The reaction Al* + 3 F* + CH3CN(g) → Al vacancy + AlF3(CH3CN)(g) at a top Al atom (originally bonded to 3 O and 3 F) on (0001) surface of fluorinated α-Al2O3, 15.3 F atoms/nm² (A = 1.37 nm² per surface cell) was studied in ωB97M-V//r2SCAN+rVV10 (remark: not checked against measurements), where its ΔE_overall per atom removed equals 3.27 eV.